We ran PBEsol on diffusion of oxygen along the Σ5 (310)[001] symmetrical tilt grain boundary in body-centered cubic molybdenum (remark: the same calculation in r2SCAN missed its lab check; the saddle lies below the minimum in this method, so it's no true barrier) and found that its activation energy in the easiest direction minus the bulk value is 0.94 eV and its activation energy in the easiest direction minus the bulk value, plus the segregation energy is -1.28 eV.

When the gas-phase dissociation CH2F2⁺ → CH2F + F⁺ is calculated with ωB97M-V//ωB97X-D3(BJ) (remark: not checked against measurements), the reaction energy for dissociation at 0 K is 10.13 eV.

When O2 adsorbed on TiN(111) with a full monolayer of NH at the next N lattice sites (coverage 1.08 × 10¹⁴ cm⁻², molecular state) is calculated with vdW-DF2 (remark: an idealized termination; a bond of the surface opens), the closest bonding distance of adsorbate O to surface Ti is 1.88 Å.

We ran DD-PBE0 on HSE06 geometries on an As atom occupying a N lattice site (AsN) in β-N4Si3 (P63/m, #176) (charge -3, spin 1/2, on the N site with 3 Si at a mean 1.74 Å, about C1 symmetry, nucleus: Si with 3 N at 1.80 to 1.98 Å and 1 As at 2.28 Å, 2.28 Å from the atom with the most spin) (remark: this charge is never the stable one; the isotropic part lacks core polarization) and found that its isotropic hyperfine interaction with the ²⁹Si nucleus is -156 MHz and its A_dip(²⁹Si) (A∥ = A_iso + 2A_dip) is -13.4 MHz.

We ran r2SCAN on r2SCAN+rVV10 geometries on V_O at the 180° (100) domain wall in orthorhombic Pca2_1 Hf0.5Zr0.5O2 (with the tetragonal pattern reversed and the polar layers in register, cations ordered in planes that alternate along c, charge +2, defect at (0.25, 0.75, 0.25) of the non-polar parent's cell, 3-fold O site, one defect per 51 Å² of wall) (remark: not checked against measurements; uncorrected for its images' field, which can attract the wall) and found that its absolute energy difference between the two domains is 0.010 eV.

We ran r2SCAN + defect scattering theory on off-center Cl on Mo's site in Mo5Si3 (I4/mcm) (the 4b Mo site) (remark: not checked against measurements) and found that its direction-averaged residual resistivity per atomic percent in the dilute limit is 59.7 μΩ cm per at.%, its a-axis residual resistivity per atomic percent in the dilute limit is 55.0 μΩ cm per at.% and its out-of-plane (c-axis) residual resistivity per at.%, dilute limit is 69.3 μΩ cm per at.%.

We ran B3LYP-D4/C-PCM on the transition state in the aqueous cleavage of the In-N bond of InCl2(H2O)-NH2 (a cluster model of InN) by acid hydrolysis with H3O⁺ (3 further explicit waters, etchant at 1 mol/L, hydrolysis; at this point: In-N breaks and H transfer) and found that its In–N distance to the leaving group is 3.012 Å and its magnitude of the imaginary vibrational frequency is 155 cm^-1.

When the first transition state in the aqueous cleavage of the Ge-F bond of Ge(OH)3-F by H3PO4 (3 further explicit waters, etchant at 1 mol/L, associative path; at this point: Ge-O forms and 2 H transfers) is calculated with ωB97M-V/SMD//B3LYP-D4, the Wiberg bond index of the Ge–F bond to the leaving group is 0.58, the central Ge atomic charge (IAO) is 1.82 e, the IAO charge on the leaving F is -0.60 e and the Wiberg bond index of the forming Ge–O bond is 0.21.

When the reaction Si(OH)3(N(CH3)2) + H2O = CH3(NHCH3) + Si(OH)4 (aqueous, as written) (solutes in molecular (undissociated) form, 1 M in pure water, implicit solvation only) is calculated with PBE0-D3(BJ)/SMD//B3LYP-D4 (remark: checked against only a few measurements), the ΔG of reaction (25 °C) is -60.9 kJ mol⁻¹.

When a P4mm BaTiO3(001) slab between two RuO2-terminated SrRuO3(001) electrodes held at the same potential (17 cation planes thick, ending in BaO, cubic perovskite SrRuO3 strained to fit the film, abrupt single-domain model, with La in place of all the outermost cations at its top interface, polarized away from the top interface, reached by spontaneous reversal from the opposite polarity, planes counted from the interface that the polarization points away from) is calculated with r2SCAN+rVV10 (remark: not checked against measurements), the layer-resolved out-of-plane cation–anion polar shift (cation layer 7) is 0.11 Å, the layer-resolved out-of-plane cation–anion polar shift (cation layer 8) is 0.13 Å, the layer-resolved out-of-plane cation–anion polar shift (cation layer 9) is 0.11 Å, the layer-resolved out-of-plane cation–anion polar shift (cation layer 10) is 0.13 Å, the layer-resolved out-of-plane cation–anion polar shift (cation layer 11) is 0.11 Å and the layer-resolved out-of-plane cation–anion polar shift (cation layer 12) is 0.13 Å.

When H2 adsorbed on methylated amorphous SiO2 (a model of SiOCH), with 2.8 Si-CH3 and 1.4 OH per nm², carrying the product of O-H* + Mo(NtBu)2(NMe2)2 → O-Mo(NtBu)2(NMe2)* + HNMe2 (1.45 nm² supercell) is calculated with r2SCAN+rVV10 (remark: not checked against measurements; one patch of a glass that a learned potential made; the reference surface relaxed to a lower form; the slab may have a lower form), the adsorption energy for molecular (undissociated) adsorption, negative if favourable is -0.07 eV.

We ran HSE06 on r2SCAN geometries on an O atom (bonded to 1 Ga and 2 Zn; 3.12 Å from the defect) at an O vacancy (charge 0; the missing O was bonded to 2 Ga and 2 Zn; nearest metals Ga at 1.4 Å, Ga at 1.6 Å, Zn at 2.1 Å, Zn at 2.5 Å and Zn at 3.3 Å) in amorphous In-Ga-Zn-O (In:Ga:Zn = 1:3:6) (remark: such values missed their lab check; a learned potential made the glass) and found that its C_Q (e²qQ/h) of ¹⁷O is 5.71 MHz.

We ran r2SCAN+rVV10 on HfO2:(Sc,F) in the polar Pca2₁ phase, 6.25% cation-site Sc and 3.12% anion-site F (fully relaxed, single Hf30Sc2O62F2 SQS) and found that its effective number of nearest neighbors of F is 2.9 and its average length of bonds to F is 2.205 Å.

When polar orthorhombic (Pca21) HfO2 with Ce on 9.38% of the cation sites (stress-free, one quasi-random Hf29Ce3O64 cell) is calculated with HSE06 on r2SCAN+rVV10 geometries (remark: not checked against measurements), the computed band gap (counting any defect levels) is 3.96 eV.

When the gas-phase reaction cyclo[CH2CH2CH2CH2CHCH] → cyclo[CH2CH2CH2CHCHCH] + H is calculated with PBE0-D3(BJ) (remark: not checked against measurements), the enthalpy change for the reaction at 298 K is 330.3 kJ mol⁻¹ and the entropy change of the reaction at 298 K and 1 bar is 120 J/(mol K).

We ran rev-vdW-DF2 on the Hf_Ni defect 0.3 Å beneath the Ni/Si-terminated (111) surface of NiSi (indexed with b < a < c, Hf off-site after relaxation) (remark: this method missed its lab check on pure metals; reference state: metastable, as a structure with a displaced host atom lies lower) and found that its impurity segregation energy, E(this site) − E(same site type 4.0 Å deep) is -1.50 eV.

When an As atom occupying an O lattice site (AsO) in monoclinic Ga2O3 (3-fold O site (bonded to 2 tetrahedral Ga), q = -1, off-site As, without phonon–carrier scattering, defect density 1e20 cm⁻³) is calculated with PBEsol (partly with r2SCAN force constants) + T-matrix and Boltzmann transport (remark: the same calculation in r2SCAN missed its lab check on dopants that give free carriers; the defect's scattering is probably a little low; the longest shear waves are probably too slow), the mean defect-induced phonon scattering rate at 1 THz is 1.4 ns⁻¹.

When Hg (R-3m, #166) (DFT-r2SCAN optimised crystal structure) is calculated with r2SCAN + SOC (remark: the lattice has imaginary phonons at 295 K in one or more functionals), the average carrier speed at the Fermi level is 14.3 ×10⁵ m/s.

When an F atom (bonded to Cl, and to Al of the surface) of intact adsorbed ClF3 on bare α-Al2O3(0001) (coverage 0.73 per nm²) is calculated with r2SCAN+rVV10 (remark: at best metastable, as a reacted form is lower), the bonded F–Cl distance is 1.94 Å, the F–Al bond length to the surface is 1.83 Å and the height z (z = 0 at the top heavy atom of the adsorbate-free surface) is 2.1 Å.

We ran r²SCAN on N on O's site in amorphous In-Ga-Zn oxide (In:Ga:Zn = 2:1:3) (at an O site originally bonded to Ga at 1.78 Å, Zn at 1.88 Å, Zn at 1.97 Å) (remark: a learned potential made the glass; not checked against measurements, and a related check on crystals missed; the RPA puts such levels lower in energy; one site in one model) and found that its transition level ε(+1/-1) measured down from the CBM is 0.14 eV.

When the initial uptake of bis(ethylcyclopentadienyl)ruthenium with no inhibitor on Ru(0001), with a quarter layer of O in hcp hollows (2×2) versus methylated amorphous SiO2 (a model of SiOCH), with 2.8 Si-CH3 and 1.4 OH per nm² (P_prec = 10 Pa) is calculated with transition-state theory on rev-vdW-DF2//r2SCAN+rVV10 (no better than guessing on published processes) (remark: this method missed its lab check on sticking probabilities; first steps on ideal surfaces, not a film's selectivity; one patch of a glass that a learned potential made; the limits are for a further step that takes 1 s or no time; the slab may have a lower form; this approach missed its lab check on selectivity; uptake on O-covered Ru may be too high; uptake on SiOCH may be too high), the lower limit of log10 of the uptake rate on O-covered Ru over that on SiOCH (150 °C) is 19.1 and the upper limit of log10 of the uptake rate on O-covered Ru over that on SiOCH (150 °C) is 22.

We ran rev-vdW-DF2 on the band of the Si-Cl stretch of Cl bonded to Si (mixed with the antisymmetric Si-C stretch of C bonded to four Si; skeletal bend at C bonded to four Si; the higher in wavenumber of 2 such; one mode per cell) at the reacting site after the step SiH2Cl2(g) → SiH2Cl* + Cl* (at the two atoms of one dimer (bare Si and bare C)) on Si(001)-(2×1):H surface (termination intact outside the sites involved) (cell area 2.4 nm²) (remark: the product may have lower forms) and found that its harmonic frequency is 571 cm^-1.

We ran r2SCAN+rVV10//rev-vdW-DF2 on the reaction Rh(C2H4)2(acac)(g) + 23/4 O2(g) → Rh(s) + 2 C2H4(g) + 5 CO2(g) + 7/2 H2O(g) (acac: acetylacetonate) (remark: this method missed its lab check, putting depositions too far uphill) and found that its electronic energy change of the reaction, ΔE is -22.86 eV, its Δ_rG at 200 °C, p_i = 1 bar for every gas is -25.37 eV, its Δ_rG at 300 °C, p_i = 1 bar for every gas is -25.89 eV and its Δ_rG at 400 °C, p_i = 1 bar for every gas is -26.40 eV.

When Si on Al's site in wurtzite AlN (P63mc) (charge +1, C3v symmetry, atom: the defect's Si, with 4 N as neighbours) is calculated with RPBE at r2SCAN's lattice, the Einstein frequency along the stiffest axis (all other atoms fixed) is 547 cm^-1.

We ran ωB97X-D3(BJ) on gaseous Si(CF3)Cl2⁻ (singlet, anion of: dichloro(trifluoromethyl)silicon) and found that its ZPE is 0.454 eV, its harmonic wavenumber of the lowest-frequency vibration is 55 cm^-1 and its highest ν_harm is 1199 cm^-1.

When the reaction O-H* + TiCl4 → O-TiCl3* + HCl (first ligand exchange) on amorphous InGaZnO4 surface bearing 6.9 OH groups per nm² (1.16 nm² surface cell) is calculated with rev-vdW-DF2//r2SCAN+rVV10 (remark: r2SCAN+rVV10 missed its lab check on barriers; a barrierless path may exist; one patch of a glass that a learned potential made; other bonds change too), the activation energy relative to the initial point of the path is 1.06 eV, the apparent barrier referenced to separated reactants is -0.72 eV, the activation energy of the reverse reaction starting from the adsorbed products is 0.35 eV and the overall reaction barrier, maximum energy rise from any state to a subsequent state, including product desorption is 1.06 eV.

We ran r²SCAN on Ca on Zr's site at the I2 stacking fault on (0001) in Zr (P63/mmc) (remark: this method missed its lab check; the reference site may not be converged) and found that its Δγ per 1% of sites (dilute random solution estimate) is 1.0 mJ/m².

When the fragmentation of NBr into nitrogen and bromine atoms in the vapor phase is calculated with CCSD(T)//ωB97X-D3(BJ) (remark: not checked against measurements), the bond dissociation energy D_0 is 2.02 eV.

When an isolated He⁰–Ne⁰ atom pair (lowest state found, referenced to the free atoms) is calculated with scalar-relativistic Hartree-Fock (remark: the same calculation in r2SCAN missed its lab check on noble gases' repulsion below 80 eV), the interaction energy at a separation of 2 Å is 0.146 eV, the interaction energy at a separation of 2.2 Å is 0.060 eV and the interaction energy at a separation of 2.4 Å is 0.024 eV.

We ran r²SCAN on an O atom (bonded to 3 Ga; 2.84 Å from the defect) at an O vacancy holding one H (charge +1; as H on metal; the missing O was bonded to 1 In, 1 Ga and 2 Zn; nearest metals Ga at 1.7 Å, Zn at 2.1 Å, Zn at 2.3 Å, In at 2.8 Å and Ga at 3.5 Å) in amorphous In-Ga-Zn-O (In:Ga:Zn = 1:3:2) (remark: such values missed their lab check; a learned potential made the glass) and found that its C_Q (e²qQ/h) of ¹⁷O is 6.16 MHz and its asymmetry η_Q of the quadrupole coupling tensor is 0.44.

We ran scalar-relativistic LDA on an isolated Cs⁰–Hf⁰ atom pair (different orbitals for different spins, lowest state found) (remark: unlike r2SCAN's) and found that its excess of α over β electrons at an interatomic distance of 0.5 Å is 3, its excess of α over β electrons at an interatomic distance of 1.3 Å is 1 and its excess of α over β electrons at an interatomic distance of 1.4 Å is 3.

When the gas-phase reaction ZnCl(dmae) → ZnCl + dmae (dmae: 2-dimethylaminoethoxo) is calculated with a collision-limit estimate on ωB97M(2)//PBE0-D3(BJ) (remark: not checked against measurements), the log10(k∞,max/s⁻¹) at 200 °C is -27.6, the log10(k∞,max/s⁻¹) at 300 °C is -19.4 and the log10(k∞,max/s⁻¹) at 400 °C is -13.6.